First-principles data

Calculations on TaCl5 on chlorinated rutile TiO2(110) (2.6 terminal Cl and 2.6 bridging Cl per nm²) (molecular adsorption, coverage 0.87 nm⁻²) with r2SCAN+rVV10 yield a shortest bond from adsorbate Ta to surface Cl of 2.54 Å, a shortest bond from adsorbate Cl to surface Ti of 2.52 Å and a largest change in Ta-Cl bond length on adsorption of 0.280 Å.